compound & symmetry & system & method & remark & result \\
\hline
CaCoSi2O6 & C2/c & - & r²SCAN+U & without LO-TO splitting & highest zone-center phonon 1049 cm⁻¹ \\
trirutile Li2TiF6 & - & - & r2SCAN meta-GGA & - & calculated band gap 5.11 eV \\
SrSnTeO6 & P312 & - & r2SCAN meta-GGA & - & electronic permittivity 3.23; ionic permittivity 5.49; refractive index 1.80; birefringence 0.163; reflectance below the gap 0.081; electronic polarisability 13.4 Å³ per formula unit \\
Ge4As2Te7 & R-3m & - & r²SCAN+rVV10 & - & percent change of axes for 1 percent of volume (a) 0.20; percent change of axes for 1 percent of volume (c) 0.61 \\
Ba2IrO4 & I41/acd & - & r2SCAN meta-GGA & - & rms displacement along one axis at 298 K (Ba) 0.083 Å; rms displacement along one axis at 298 K (Ir) 0.059 Å; rms displacement along one axis at 298 K (O) 0.102 Å \\
Cu2InAlSe2S2 & P1 & at 300 K & r2SCAN meta-GGA & - & lattice thermal conductivity (a) 5.0 W/(m K); lattice thermal conductivity (b) 4.9 W/(m K); lattice thermal conductivity (c) 5.2 W/(m K) \\
cubic Zn2Ti3O8 & - & absolute temperature 600 K & r2SCAN meta-GGA & - & frequency below which heat is carried in 100 nm grains (50%) 56 cm-1; frequency below which heat is carried in 100 nm grains (90%) 115 cm-1 \\
CaAl2O(BO3)2 & R-3c & - & r2SCAN meta-GGA & - & rms displacement along one axis at 0 K (Ca) 0.049 Å; rms displacement along one axis at 0 K (Al) 0.045 Å; rms displacement along one axis at 0 K (B) 0.053 Å; rms displacement along one axis at 0 K (O) 0.061 Å \\
ZnAlPS & R3m & - & r2SCAN meta-GGA & - & Frohlich coupling (hole) 0.69; Frohlich coupling (electron) 0.54 \\
α-Na2S2 & - & - & r²SCAN+SOC & The undoped crystal's own electrons and holes change the coefficient by 10 μV/K or more up to 10¹⁸ per cm³ at 900 K, and the second set's often at heavier doping and lower temperature too. Those values hang on the gap, and on giving electrons and holes the same relaxation time. r2SCAN usually makes a gap too narrow. HSE06 gives these bands a gap of 1.89 eV & undoped Seebeck coefficient with scattering by density of states (600 K) -793 μV/K; undoped Seebeck coefficient with scattering by density of states (900 K) -568 μV/K \\
AlMoO4 & Cmmm & - & r²SCAN+U and HSE06 & - & strongest infrared line 205 cm-1; strongest infrared line's intensity 2411 km/mol; total infrared intensity 8641 km/mol; highest polar longitudinal frequency 891 cm-1 \\
MgTiRhGa & F-43m & - & r2SCAN meta-GGA & - & largest Pockels coefficient 0.94 pm/V; largest n3r 94.0 pm/V; largest n3r over the permittivity along the field 2.47 pm/V; refractive index 4.642 \\
enargite-type Cu3PSe4 & - & - & r2SCAN meta-GGA & - & rms displacement along one axis at 298 K (Cu) 0.127 Å; rms displacement along one axis at 298 K (P) 0.087 Å; rms displacement along one axis at 298 K (Se) 0.098 Å \\
chalcopyrite ZnSiAs2 & - & - & r2SCAN meta-GGA & - & band gap's slope at 300 K (by thermal expansion) -0.02 meV/K; band gap's zero point shift (by thermal expansion) 5 meV; band gap's shift at 300 K (by thermal expansion) -2 meV \\
CuRhSiS4 & Imma & - & r2SCAN meta-GGA & - & rms displacement along one axis at 0 K (Cu) 0.047 Å; rms displacement along one axis at 0 K (Rh) 0.031 Å; rms displacement along one axis at 0 K (Si) 0.047 Å; rms displacement along one axis at 0 K (S) 0.044 Å \\
Fe2AlGe & Fm-3m & - & r2SCAN meta-GGA & - & magnetic moment 0.00 μB per atom \\